Simulation summary

Calculations on LiAg3Cl4 [P-43m] (-2% biaxial strain in the (001) plane) with GFN1-xTB (tight binding) yield a strain-induced change in total energy of 1.013 meV/atom and a direction-averaged in-plane stress σip (positive for tension) of -0.324 GPa.

Calculations on monoclinic Ga2AlInO6 [Cm] (+1.2% uniaxial strain along [100]) with r2SCAN meta-GGA yield a strain-induced change in total energy of 2.477 meV/atom and a uniaxial tensile stress (negative in compression) of 0.948 GPa.

Calculations on rhombohedral Ti2SrBaO6 [R3m] (-1.6% biaxial strain in the (0001) plane) with MACE-MPA-0 (machine-learned potential) yield a strain-induced change in total energy of 6.894 meV/atom and a direction-averaged in-plane stress σip (positive for tension) of -5.520 GPa.

Calculations on rhombohedral AgLiF2 [R-3m] (-3% uniaxial strain along [1-100]) with MACE-MPA-0 (machine-learned potential) yield a strain-induced change in total energy of 2.954 meV/atom and a uniaxial tensile stress (negative in compression) of -2.539 GPa.

Calculations on a nanosheet of VS2 (-1.2% biaxial strain in its plane) with DFT (PBEsol) yield a strain-induced change in total energy of 3.297 meV/atom and an average in-plane stress (tensile positive) of -1.453 N/m.

Calculations on SiO2 [C2/c] (-0.75% biaxial strain in the (001) plane) with PBE+D3 yield a strain-induced change in total energy of 0.710 meV/atom and a direction-averaged in-plane stress σip (positive for tension) of -0.606 GPa.

With DFT (PBEsol), we obtain for trigonal NbLiO3 (-0.8% uniaxial strain along [0001]) a strain-induced change in total energy of 0.433 meV/atom and a uniaxial tensile stress (negative in compression) of -1.612 GPa.

With LCBOP (force field), we obtain for a nanosheet of C (+2% uniaxial strain in its plane, at right angles to a shortest lattice vector) a strain-induced change in total energy of 9.882 meV/atom and a uniaxial stress (tension positive) of 5.961 N/m.

With r2SCAN meta-GGA, we obtain for GeSi3 [P-4m2] (-3% biaxial strain in the (100) plane) a strain-induced change in total energy of 25.58 meV/atom and a direction-averaged in-plane stress σip (positive for tension) of -6.735 GPa.

Calculations on tetragonal GaInPAs [P-4m2] (-3.6% biaxial strain in the (110) plane) with PET-OMat-S (machine-learned potential) yield a strain-induced change in total energy of 20.08 meV/atom and a direction-averaged in-plane stress σip (positive for tension) of -3.731 GPa.

Calculations on orthorhombic Al2GaN3 [C222] (+3% biaxial strain in the (100) plane, other dimensions held) with PET-OMat-S (machine-learned potential) yield a strain-induced change in total energy of 24.28 meV/atom and a direction-averaged in-plane stress σip (positive for tension) of 11.04 GPa.

Calculations on hexagonal LaYCl6 [P-6] (+3% biaxial strain in the (0001) plane) with PET-OMat-S+D3(BJ) (machine-learned potential) yield a strain-induced change in total energy of 4.771 meV/atom and a direction-averaged in-plane stress σip (positive for tension) of 0.944 GPa.